Within r2SCAN shifted to the HSE06 gap, Ca3H5Br in Cmcm is found to have a refractive index along the a axis at 589 nm of 2.06, a refractive index along the b axis at 589 nm of 2.06 and a refractive index along the c axis at 589 nm of 2.08.

Ca₃Co₂Si₄O₁₄ in C2/c was studied in HSE06, where its computed Eg^dir equals 2.87 eV.